Computed values

crystal; space group; case; method; remark; result
N3Ti2Zr; C2/m; -2.4% biaxial strain in the (010) plane; LDA; -; density of states within about 0.4 eV of the Fermi energy 0.374 states/eV per atom
Li4Au3Cu3Ge2; Cm; -; PBE; -; ΔHf -0.3 eV/atom
CdSn2ZnO4; P4mm; -; PBE+D3(BJ); doubtful; hole effective mass mh* harmonically averaged over directions 0.875 m0
C2NbSi; R3m; -; PET-OMat-S (machine-learned potential); -; "elastic stiffness constant C44 48.82 GPa; ν (Hill average) 0.313; vL (polycrystal) 7.745 km s⁻¹; transverse elastic wave velocity in the polycrystal 4.040 km s⁻¹; elastic-constant Debye temperature TD 580.3 K"